DFT results

Task: estimate the PBEsol result for tetragonal rubidium gold hydride Rb2AuH5 [I4mm, #107] (under biaxial strain of +3.6% in the (001) plane, other dimensions fixed).
Answer: E_strained − E_unstrained 4.346 meV atom⁻¹ and average in-plane stress (tensile positive) 0.932 GPa

Task: estimate the HISS result for monoclinic potassium rubidium gold antimonide K3RbAu2Sb2 [Pm, #6].
Answer: m_e* 0.35 m_0

Task: estimate the WC+SOC result for tetragonal Ti-Rh compound Ti2Rh [I4/mmm, #139] (uniaxially strained by -1% along [001]).
Answer: density of states within about 0.2 eV of the Fermi energy 0.511 states/eV per atom and mean Fermi velocity ⟨v_F⟩ 3.845 10⁵ m/s

Q: What does HSE06 give for cubic vanadium indium antimonide V6InSb [Pm-3, #200]?
A: The density of states within about 0.2 eV of the Fermi energy is 0.815 states/eV per atom.

Q: What does HSE06 give for CdInAlTe4 [I-4]?
A: The atomic volume is 35.0 A^3/atom.

Q: What does r²SCAN give for rhombohedral Pb3HgSTe3 [R3m, #160]?
A: The lowest q = 0 optical phonon frequency ν_opt (minus sign if imaginary) is 12.56 cm⁻¹.

Task: estimate the AM05 result for cubic V-Co compound VCo [Pm-3m, #221].
Answer: magnetization M 0.89 Bohr magnetons per atom

Task: estimate the PBEsol result for cubic Ti-Mn-Ni-Al compound TiMnNiAl [F-43m, #216].
Answer: calculated VBM–CBM gap 0.00 eV

Task: estimate the r2SCAN+rVV10 result for rhombohedral cadmium mercury sulfide Cd4HgS5 [R3m, #160].
Answer: calculated VBM–CBM gap 0.89 eV

Task: estimate the PET-MAD-S 1.6 (machine-learned potential) result for orthorhombic zirconium tin oxide ZrSnO4 [Cmmm, #65] ((1,1) superlattice).
Answer: atomic volume 12.5 A^3/atom

Q: What does PBEsol give for orthorhombic barium strontium calcium sulfide BaSrCa2S4 [Cmmm, #65]?
A: The longitudinal acoustic velocity (polycrystalline average) is 5.362 km s⁻¹, the transverse sound velocity v_t of the polycrystalline aggregate is 3.124 km s⁻¹ and the elastic Debye temperature θ_D is 348.1 K.

Task: estimate the PBEsol result for BaSrCd2F8 [Cm].
Answer: m_e* 0.57 m_0

Task: estimate the PBEsol result for rhombohedral aluminum nickel fluoride AlNiF6 [R-3, #148] (fixed CrNiF6 cell) (remark: without LO-TO splitting).
Answer: highest-frequency Γ mode without LO–TO splitting 614 cm⁻¹

Q: What does r2SCAN+D3(BJ)-ATM+SOC give for trigonal magnesium cadmium mercury sulfide MgCd3Hg2S6 [P3m1, #156]?
A: The heat of formation is -0.80 eV/atom.

Q: What does r²SCAN give for rhombohedral Hg2SeTe [R3m, #160]?
A: The lattice parameter a is 4.514 Å, the unit-cell edge length c is 44.16 Å, the density is 7.770 g cm⁻³, the nearest-neighbor distance averaged over all atoms is 2.734 Å, the minimum distance from Se to its nearest neighbors is 2.668 Å and the maximum first-shell bond length around selenium is 2.728 Å.

Task: estimate the r²SCAN result for hexagonal Fe6BSi2 [P-62m, #189].
Answer: density 6.928 g cm⁻³, nearest-neighbor distance averaged over all atoms 2.249 Å, lattice parameter a 6.155 Å, unit-cell edge length c 2.937 Å and average distance between Si and its 9 nearest neighbours 2.402 Å

Task: estimate the MN15-L result for MgAgSb [F-43m].
Answer: density of states within about 0.4 eV of the Fermi energy 0.134 states/eV per atom

Q: What does r2SCAN+SOC give for orthorhombic Y4AsBiSb2 [Cmmm, #65] ((001) plane strained biaxially by -3.6%)?
A: The atomic volume is 27.5 A^3/atom.

Q: What does r²SCAN give for trigonal SnGeSi [P3m1, #156] ((0001) plane strained biaxially by +1%)?
A: The atomic volume is 26.1 A^3/atom.

Task: estimate the PBEsol result for tetragonal GeSiO4 [I-4, #82].
Answer: lowest q = 0 optical phonon frequency ν_opt (minus sign if imaginary) 146.1 cm⁻¹, lattice thermal conductivity (κ_xx + κ_yy + κ_zz)/3 at 300 K 12.55 W/m·K, κ_ph(300 K) perpendicular to the c axis 14.12 W/m·K, κ_ph ∥ c at 300 K 9.418 W/m·K and average κ_L at 300 K (isotopically pure) 12.67 W/m·K

Task: estimate the SCAN result for LiAlC [F-43m].
Answer: heat of formation -0.21 eV/atom

Q: What does r²SCAN give for orthorhombic Nb-Pt compound Nb5Pt3 [Cmmm, #65]?
A: The heat of formation is -0.51 eV/atom.

Task: estimate the TM result for orthorhombic titanium vanadium molybdenum nitride Ti2VMoN2 [Imm2, #44] (remark: doubtful: it includes the strain energy of another functional's geometry).
Answer: heat of formation -0.98 eV/atom

Q: What does SOGGA give for hexagonal calcium gold aluminum germanide Ca3AuAl3Ge2 [P-62m, #189]?
A: The heat of formation is -0.63 eV/atom.